Formula	Symmetry	Theory	Mean Bader basin volume (Sr) [Å³]	Mean Bader basin volume (Ni) [Å³]	Mean Bader basin volume (Pa) [Å³]	Mean Bader basin volume (O) [Å³]
Sr2NiPaO6	C2/m, No. 12	r2SCAN+U	16.5	7.8	15.0	13.4